Compound	System	Functional	Remark	Result
the reaction Rh(CH3C(O)CC(CH3)O)(CO)2* → Rh(CO)2* + CH3C(O)CC(CH3)O* on Al/Rh-terminated RhAl(110)	-	harmonic transition-state theory on RPBE//rev-vdW-DF2	-	log10 of the forward rate constant in s⁻¹ (200 °C) 11.6; log10 of the forward rate constant in s⁻¹ (300 °C) 11.7; log10 of the forward rate constant in s⁻¹ (400 °C) 11.8; log10 of the backward rate constant in s⁻¹ (300 °C, per site at unit coverages) 6.8
AlH2I(ads) → AlHI(ads) + H(ads) on the Mo(110) surface	-	harmonic transition-state theory on r2SCAN+rVV10//rev-vdW-DF2	the same calculation in rev-vdW-DF2 missed its lab check on barriers; a bond is so stretched that an adsorbate may be little more than its pieces	log10 of the forward rate constant in s⁻¹ (200 °C) 13.0; log10 of the forward rate constant in s⁻¹ (300 °C) 13.1; log10 of the forward rate constant in s⁻¹ (400 °C) 13.1
reaction Al(acac)(CH3)* → Al(CH3)* + acac* on Ni(111)	acac: acetylacetonate	harmonic transition-state theory on optB88-vdW//rev-vdW-DF2	the same calculation in rev-vdW-DF2 missed its lab check on barriers	log10 of the forward rate constant in s⁻¹ (200 °C) 0.9; log10 of the forward rate constant in s⁻¹ (300 °C) 3.0; log10 of the forward rate constant in s⁻¹ (400 °C) 4.6; log10 of the backward rate constant in s⁻¹ (300 °C, per site at unit coverages) 11.2
MoNCl3* decomposition to MoNCl2* + Cl* over Mo/N-terminated β-Mo2N(001)	-	harmonic transition-state theory on RPBE//rev-vdW-DF2	-	log10 of the forward rate constant in s⁻¹ (200 °C) 11.0; log10 of the forward rate constant in s⁻¹ (300 °C) 11.3; log10 of the forward rate constant in s⁻¹ (400 °C) 11.6; log10 of the backward rate constant in s⁻¹ (300 °C, per site at unit coverages) 11.7
elementary step CH3NCC(CH2)O* → CH3NC* + CH2CO* on Ni-terminated δ-phase Ni2Si(100) (b < a < c setting)	-	harmonic transition-state theory on RPBE//rev-vdW-DF2	-	log10 of the forward rate constant in s⁻¹ (200 °C) 9.9; log10 of the forward rate constant in s⁻¹ (300 °C) 10.8; log10 of the forward rate constant in s⁻¹ (400 °C) 11.4; log10 of the backward rate constant in s⁻¹ (300 °C, per site at unit coverages) 5.9
elementary step SiH3CH2CHCH2* + * → SiH2CH2CHCH2* + H* on CoSi2(111) with Si termination	-	harmonic transition-state theory on RPBE//rev-vdW-DF2	the reactant is unbound in this method, so this means little	log10 of the forward rate constant in s⁻¹ (200 °C) 4.4; log10 of the forward rate constant in s⁻¹ (300 °C) 5.7; log10 of the forward rate constant in s⁻¹ (400 °C) 6.6
the reaction Mo((CH3)3CN)2(N(CH3)2)2* → Mo(CH3C(CH2)(CH3)N)((CH3)3CN)(N(CH3)2)2* + H* on Si-terminated Mo3Si(110)	-	harmonic transition-state theory on r2SCAN+rVV10//rev-vdW-DF2	the same calculation in rev-vdW-DF2 missed its lab check on barriers	log10 of the forward rate constant in s⁻¹ (200 °C) -2.7; log10 of the forward rate constant in s⁻¹ (300 °C) 0.0; log10 of the forward rate constant in s⁻¹ (400 °C) 2.0; log10 of the backward rate constant in s⁻¹ (300 °C, per site at unit coverages) -1.6; log10 of the reaction probability per collision from the gas (300 °C) 0.0
the reaction Ir(MeCp)* + O* → Ir* + cyclo[C(CH3)(O)CHCHCHCH]* on Ir(111)	-	harmonic transition-state theory on r2SCAN+rVV10//rev-vdW-DF2	the same calculation in rev-vdW-DF2 missed its lab check on barriers; the saddle is only one stage's, and another may be higher; a much lower path may exist; DFT didn't follow the whole path	log10 of the forward rate constant in s⁻¹ (200 °C, per site at unit coverages) -10.5; log10 of the forward rate constant in s⁻¹ (300 °C, per site at unit coverages) -6.7; log10 of the forward rate constant in s⁻¹ (400 °C, per site at unit coverages) -4.0; log10 of the backward rate constant in s⁻¹ (300 °C, per site at unit coverages) 5.5
CHCCHC(ads) → CCHCC(ads) + H(ads) on the Ru(10-15) surface	-	harmonic transition-state theory on r2SCAN+rVV10//rev-vdW-DF2	the same calculation in rev-vdW-DF2 missed its lab check on barriers	log10 of the forward rate constant in s⁻¹ (200 °C) 6.8; log10 of the forward rate constant in s⁻¹ (300 °C) 8.0; log10 of the forward rate constant in s⁻¹ (400 °C) 8.9; log10 of the backward rate constant in s⁻¹ (300 °C, per site at unit coverages) 5.4
breakdown of Ti(NH2)(HF)F already adsorbed on N/Ti-terminated TiN(100) into Ti(NH2)F* and HF*	-	harmonic transition-state theory on optB88-vdW//rev-vdW-DF2	the same calculation in rev-vdW-DF2 missed its lab check on barriers; freeing the products takes more than this barrier; a reactant or product has no intact minimum	log10 of the forward rate constant in s⁻¹ (200 °C) 10.8; log10 of the forward rate constant in s⁻¹ (300 °C) 11.2; log10 of the forward rate constant in s⁻¹ (400 °C) 11.4
decomposition of adsorbed (CH3)2NNH2 to adsorbed N(CH3)2 and adsorbed NH2 on Rh(111) with 6.0 preadsorbed N atoms per nm²	in-plane cell area 1.01 nm²	harmonic transition-state theory on r2SCAN+rVV10//rev-vdW-DF2	the same calculation in rev-vdW-DF2 missed its lab check on clean surfaces' barriers; the layer has a lower arrangement that the search missed; the layer rearranges into a higher form than its reference, and a lower one may exist; the slab's lower magnetic state isn't used	log10 of the forward rate constant in s⁻¹ (200 °C) 7.3; log10 of the forward rate constant in s⁻¹ (300 °C) 8.6; log10 of the forward rate constant in s⁻¹ (400 °C) 9.4; log10 of the backward rate constant in s⁻¹ (300 °C, per site at unit coverages) 3.8
TiCl3(ads) → TiCl2(ads) + Cl(ads) on Si-terminated C54-phase TiSi2(111)	-	harmonic transition-state theory on rev-vdW-DF2	this method missed its lab check on barriers; the saddle has no imaginary mode on a rigid slab; an earlier saddle may be higher; the saddle is mainly another motion than the bond's breaking	log10 of the forward rate constant in s⁻¹ (200 °C) 9.7; log10 of the forward rate constant in s⁻¹ (300 °C) 10.2; log10 of the forward rate constant in s⁻¹ (400 °C) 10.5; log10 of the backward rate constant in s⁻¹ (300 °C, per site at unit coverages) 10.6
dissociation of adsorbed Al(C2H5)3Cl into adsorbed Al(C2H5)2Cl and C2H5 on the Al-terminated Al3Ta(110) surface	-	harmonic transition-state theory on RPBE//rev-vdW-DF2	only an estimate, as no saddle converged	log10 of the forward rate constant in s⁻¹ (200 °C) 8.6; log10 of the forward rate constant in s⁻¹ (300 °C) 9.4; log10 of the forward rate constant in s⁻¹ (400 °C) 9.9; log10 of the backward rate constant in s⁻¹ (300 °C, per site at unit coverages) 6.6
the reaction EtCpH* → (EtCp)* + H* on Ru/Si-terminated CsCl-type RuSi(110)	EtCpH: 1-ethylcyclopentadiene	harmonic transition-state theory on RPBE//rev-vdW-DF2	the reactant is unbound in this method, so this means little	log10 of the forward rate constant in s⁻¹ (200 °C) 6.2; log10 of the forward rate constant in s⁻¹ (300 °C) 7.5; log10 of the forward rate constant in s⁻¹ (400 °C) 8.5
decomposition of surface-bound SiCl to Cl* and Si* on Si-terminated NbSi2 (10-12)	-	harmonic transition-state theory on rev-vdW-DF2	this method missed its lab check on barriers	log10 of the forward rate constant in s⁻¹ (200 °C) 5.3; log10 of the forward rate constant in s⁻¹ (300 °C) 6.6; log10 of the forward rate constant in s⁻¹ (400 °C) 7.5; log10 of the backward rate constant in s⁻¹ (300 °C, per site at unit coverages) 6.1
surface reaction AlH2(ads) + NiCl2(ads) → AlH2Cl(ads) + NiCl(ads) on Al/Ni-terminated NiAl(110)	-	harmonic transition-state theory on optB88-vdW//rev-vdW-DF2	the same calculation in rev-vdW-DF2 missed its lab check on barriers; the saddle is only one stage's, and another may be higher; DFT didn't follow the whole path	log10 of the forward rate constant in s⁻¹ (200 °C, per site at unit coverages) 10.9; log10 of the forward rate constant in s⁻¹ (300 °C, per site at unit coverages) 11.2; log10 of the forward rate constant in s⁻¹ (400 °C, per site at unit coverages) 11.4; log10 of the backward rate constant in s⁻¹ (300 °C, per site at unit coverages) 8.5